Calculated properties

1. α-cristobalite SiO2(101) with 4.9 single silanols per nm², gain peak (mostly the N-H stretch of hydrogen-bonded NH2 bonded to Mo) in the infrared difference spectrum (after less before, reacting groups only, field normal to the surface, 20 cm-1 line width) of the step O-MoOCl3* + NH3 → O-MoOCl2(NH2)* + HCl (earlier: MoOCl4 binds at O-H and loses Cl as HCl), 1.6 nm² cell: r2SCAN+rVV10 (remark: not checked against measurements; the product may have lower forms) IR band strength gained per cell, quoted for a single line with the same peak height 75 km/mol
2. (001) face of silicon (2×1 structure, rest of the surface covered with H), gain peak (mostly the antisymmetric deformation of CH3 bonded to Si) in the infrared difference spectrum (after less before, reacting groups only, field normal to the surface, 20 cm-1 line width) of the step SiH3CH3(g) → SiH2CH3* + H* (at the two atoms of one dimer (bare Ge and bare Ge)), in-plane cell area of 2.4 nm²: r2SCAN+rVV10 (remark: not checked against measurements; the product may have lower forms) IR band strength gained per cell, quoted for a single line with the same peak height 5.8 km/mol